{"formula": "amorphous Al50Si50 oxynitride with 47% N", "xc": "DFT-r2SCAN", "remark": "a learned potential made the glass", "static dielectric constant": 8.51}
{"formula": "amorphous Nb50Ta45Hf5 oxide", "xc": "r²SCAN+rVV10", "remark": "a learned potential made the glass", "density [g/cm³]": 5.675, "Young's modulus [GPa]": 74.9, "mean coordination of the cations": 5.58, "mean bond length [Å]": 1.959, "formation energy [eV/atom]": -2.95}
{"formula": "glassy Bi₂O₃-doped TiO₂ (5.3 mol% Bi₂O₃)", "xc": "r²SCAN with HSE06's shift", "remark": "a learned potential made the glass", "calculated Tauc gap [eV]": 3.82, "refractive index at 633 nm": 2.443}
{"formula": "glassy Si₀.₅₃Al₀.₁₉Ba₀.₁₈Ca₀.₁O₁.₂₂N₀.₂₇", "xc": "r²SCAN+rVV10", "remark": "a learned potential made the glass", "density [g/cm³]": 3.367, "Young's modulus [GPa]": 77.6, "mean coordination of the cations": 4.88, "mean bond length [Å]": 2.121, "formation energy [eV/atom]": -2.79}
{"formula": "glassy Al₂O₃-SiO₂ (molar ratio 42.9:57.1)", "xc": "r²SCAN with HSE06's shift", "remark": "a learned potential made the glass", "calculated Tauc gap [eV]": 6.11, "refractive index at 633 nm": 1.578}
{"formula": "glassy TiO₂-doped Nb₂O₅ (11.3 mol% TiO₂)", "xc": "r²SCAN with HSE06's shift", "remark": "a learned potential made the glass", "calculated Tauc gap [eV]": 4.13}
{"formula": "glassy Al₀.₄₈Si₀.₂₇Y₀.₂₅O₁.₁₉N₀.₃", "xc": "r²SCAN with HSE06's shift", "remark": "a learned potential made the glass", "calculated Tauc gap [eV]": 5.10, "refractive index at 633 nm": 1.821}
{"formula": "glassy Te₃₉Ge₃₀As₂₆Se₅", "xc": "DFT-r2SCAN", "remark": "a learned potential made the glass", "static dielectric constant": 24.9}
{"formula": "glassy Te₇₄Se₂₁As₅", "xc": "r²SCAN+rVV10", "remark": "a learned potential made the glass", "density [g/cm³]": 5.494, "Young's modulus [GPa]": 18.5, "mean coordination": 2.30, "mean bond length [Å]": 2.736, "formation energy [eV/atom]": 0.105}
{"formula": "glassy Zn₀.₄₆In₀.₃₂Ga₀.₂₂O₁.₂₇", "xc": "r²SCAN with HSE06's shift", "remark": "a learned potential made the glass", "refractive index at 633 nm": 2.051}
{"formula": "glassy SiO₂-Al₂O₃-Ta₂O₅ (molar ratio 66.2:27.1:6.7)", "xc": "DFT-r2SCAN", "remark": "a learned potential made the glass", "formation energy [eV/atom]": -2.98}
{"formula": "amorphous C65B18N17 at 3.642 g/cm³", "xc": "r²SCAN+rVV10", "remark": "a learned potential made the glass", "Young's modulus [GPa]": 925, "mean coordination": 3.95, "mean bond length [Å]": 1.510, "formation energy [eV/atom]": 0.465, "pressure [GPa]": 53}
{"formula": "amorphous Hf53Ti47 oxide", "xc": "DFT-r2SCAN", "remark": "a learned potential made the glass", "static dielectric constant": 23.2}
{"formula": "amorphous Ta38Si30Zr22Y10 oxide", "xc": "DFT-r2SCAN", "remark": "a learned potential made the glass", "static dielectric constant": 13.7}
{"formula": "glassy Si₀.₁₆B₀.₁₄N₀.₃₂H₀.₃₈ (2.545 g/cc)", "xc": "DFT-r2SCAN", "remark": "a learned potential made the glass", "static dielectric constant": 8.56}
{"formula": "glassy Se₅₅Ge₃₆In₉", "xc": "r²SCAN with HSE06's shift", "remark": "a learned potential made the glass; this method failed a lab check: Tauc gap, between like materials", "calculated Tauc gap [eV]": 0.913}